Simulation summary

compound  symmetry  functional  remark  result
CsBrF  I4/mmm, No. 139  DFT-PBEsol  doubtful  hole mass (harmonic mean over directions) 2.744 m_e
Pd2Ni6GeSi3  Pm  SevenNet-l3i5 (machine-learned potential)  -  lowest optical phonon at the zone centre (negative if imaginary) 73.64 cm⁻¹